Q: What does harmonic transition-state theory on RPBE//rev-vdW-DF2 give for BBB_ads → B2_ads + B_ads on silicon-terminated tetragonal MoSi2(112) (remark: the surface itself rearranges; an adsorbed atom has sunk below the surface; the saddle has no imaginary mode on a rigid slab; the barrier may be too low, as DFT didn't follow the whole path)?
A: The log10 of the reverse reaction rate per site in s⁻¹ at unit coverages and 300 °C is 6.4.

Q: What does r2SCAN-D4//ωB97X-D3(BJ) give for the electron-attachment-induced fragmentation of vapor-phase RuH2Cl2 into RuH2Cl⁻ and neutral Cl (remark: not checked against measurements)?
A: The thermochemical threshold at 0 K is 1.78 eV.

Q: What does optB88-vdW//rev-vdW-DF2 give for H2 on the (111) surface of rhodium precovered with 7.9 oxygen atoms per nm² (1.01 nm² of surface per periodic cell) (remark: the same calculation in rev-vdW-DF2 missed its lab check on clean surfaces; it may split as it lands; it binds differently on the clean surface)?
A: The ΔΔE_ads vs. clean surface (positive = weaker binding) is 0.29 eV.

Task: estimate the r2SCAN+rVV10 result for a neutral Ge atom on In's site in H-covered InP(001), 2×2 reconstructed (one hydrogen atom per dimer, 1.39 nm² surface cell).
Answer: ⟨d(Ge–host)⟩ for Ge in atomic layer 2 2.49 angstrom, mean length of the Ge atom's bonds to the host (in the fourth atomic layer) 2.35 Å, average bond length between a Ge atom in the sixth atomic layer and its host neighbors 2.43 angstrom, mean length of the Ge atom's bonds to the host (in the eighth atomic layer) 2.44 Å and mean length of the Ge atom's bonds to the host (in the tenth atomic layer) 2.45 Å

Q: What does r2SCAN with half a core hole give for an O atom (of a hydroxyl; neighbours Zn at 2.04 Å (which has 5 O), Zn at 2.05 Å (4 O), In at 2.14 Å (5 O); H at 0.991 Å; 0.99 Å from the defect) at interstitial H (charge +1; as a hydroxyl; nearest metals In at 2.5 Å, Zn at 2.5 Å, Zn at 2.5 Å, Zn at 2.7 Å and In at 2.8 Å) in amorphous InGaZnO_x (In/Ga/Zn molar ratio 1/1/4) (spectrum broadened by 1 eV, photon energies calibrated using the experimental ZnO peak) (remark: not checked against measurements; a learned potential made the glass; includes a lasting rearrangement of the glass)?
A: The O K-edge XAS peak cross-section (1st of 3 peaks) is 0.87 Mb, the O K-edge XANES peak height (absolute cross section, 2nd of 3 peaks) is 1.34 Mb and the O K-edge absorption cross section at the 3rd of 3 peaks is 0.45 Mb.

Q: What does LAK on r2SCAN geometries give for an O atom (of a hydroxyl; neighbours Zn at 2.03 Å (which has 4 O), Zn at 2.11 Å (5 O), In at 2.28 Å (5 O); H at 1.002 Å; 1.0 Å from the defect) at interstitial H (charge +1; as a hydroxyl; nearest metals Zn at 2.4 Å, Zn at 2.5 Å, Zn at 2.7 Å, Ga at 2.9 Å and In at 2.9 Å) in amorphous InGaZnO_x (In/Ga/Zn molar ratio 1/3/6) (remark: such values missed their lab check; a learned potential made the glass)?
A: The ¹⁷O QCC (C_Q) is -4.06 MHz and the EFG tensor asymmetry is 0.26.

Q: What does harmonic transition-state theory on r2SCAN+rVV10//rev-vdW-DF2 give for the reaction Ir(CO)3* + AlH3Cl* → IrH(CO)3* + AlH2Cl* on Ir(111) (remark: the same calculation in rev-vdW-DF2 missed its lab check on barriers; a bond is so stretched that an adsorbate may be little more than its pieces; an earlier saddle may be higher)?
A: The log10 k_fwd (s⁻¹ per site, unit coverages) at 200 °C is 8.9, the log10 k_fwd (s⁻¹ per site, unit coverages) at 300 °C is 9.7, the log10 k_fwd (s⁻¹ per site, unit coverages) at 400 °C is 10.2 and the log10 of the reverse reaction rate per site in s⁻¹ at unit coverages and 300 °C is 11.7.

Q: What does r2SCAN+rVV10 give for the reaction O-H* + MoCl5 → O-MoCl4* + HCl at a full inhibitor layer of butyl(dimethylamino)dimethylsilane (bound by SiMe2(nBu)(NMe2) + H* → SiC6H15* + C2H7N; 2.1 per nm²), less one molecule per cell, on a-SiO2 slab with 4.1 surface OH per nm² (cell footprint 1.45 nm²) (remark: one patch of a glass that a learned potential made; the slab has a lower form)?
A: The length of the reacting H–Cl bond in the transition-state structure is 1.47 angstrom, the length of the reacting Mo–O bond in the transition-state structure is 2.03 angstrom, the length of the reacting O–H bond in the transition-state structure is 1.30 angstrom and the length of the reacting Mo–Cl bond in the transition-state structure is 2.71 angstrom.

Task: estimate the transition-state theory on r2SCAN on r2SCAN+rVV10 geometries result for one NH3 molecule in amorphous sp²-bonded BN (remark: not checked against measurements; the glass is a bond-switching model; for the intact gas, which may also react with the glass; uncertain by an order of magnitude or more; a real film may be far more permeable; in some cells a lower path may be missing, or the barrier is only a lower bound for its path, or one of the path's saddles is unconfirmed, so the barrier may be too low).
Answer: log10 permeability in mol/(m s Pa) at 200 °C (dilute-gas limit, median of 5 cells) -46.1 and log10 permeability in mol/(m s Pa) at 400 °C (dilute-gas limit, median of 5 cells) -37.2

Task: estimate the PBEsol result for polar orthorhombic (Pca21) HfO2 with uncompensated vacancies on 3.12% of the O sites ((001) film at 0% biaxial strain, Hf32O62 cell, uniform polarization reversal through the tetragonal structure) (remark: not checked against measurements).
Answer: switching barrier E_b 78.8 meV per formula unit, energy of the switched state referenced to the as-built state, dopants staying on the same sites 0.0 meV per formula unit and switched charge density along c divided by two (P_s) 55.8 μC/cm2

Q: What does RPBE ΔSCF on r2SCAN+rVV10 geometries give for a surface Al atom (bonded to 6 Ru and 3 Al, and to Zn of the adsorbate; 0.1 Å below the adsorbate-free surface's top heavy atom; one of 2 alike) beside intact adsorbed ZnEt2 on bare (110) face of RuAl (surface coverage 1.00 nm⁻²) (remark: its lab check passed, but had no case like this; its calibration, in a metal, may not carry over; at best metastable, as a reacted form is lower)?
A: The Al 2p3/2 core-level binding energy (CLBE, Fermi-level reference, aligned to one measured peak) is 71.68 eV.

Q: What does r2SCAN+rVV10//rev-vdW-DF2 give for the reaction Ir(acac)* + H* → Ir* + Hacac* on Al/Ir-terminated IrAl(110) (Hacac: acetylacetone (enol), acac: acetylacetonate) (remark: the same calculation in rev-vdW-DF2 missed its lab check)?
A: The E_TS − E_IS, with the reactants adsorbed separately as the initial state is 2.01 eV.